DFT results

Within r²SCAN, interstitial C in ditantalum nitride (space group P-31m) (C on the N site with the host atom pushed off it, p(CH4) = p(H2) = 1 bar, assuming no compound formation) (remark: not checked against measurements; the lowest interstitial has a host atom off its site, which may take a high barrier to reach; in the undisturbed crystal it would dissolve less, bind to vacancies more strongly and perhaps move faster) is found to have a common logarithm of the equilibrium C-to-host atom ratio in solid solution at 100 °C of -3.1.